Simulation summary

Crystal	Symmetry	Case	Functional	Remark	Result
ordered GaSe0.5S0.5	P3m1, No. 156	+2% uniaxial strain along [11-20], other dimensions held	PBE+D3(BJ)	-	hole mass (harmonic mean over directions) 0.278 m_e; energy relative to the unstrained cell 2.458 meV/atom; uniaxial stress, positive in tension 1.892 GPa
SnPb2SeTe2	P3m1, No. 156	-	rev-vdW-DF2	doubtful	hole mass (harmonic mean over directions) 0.091 m_e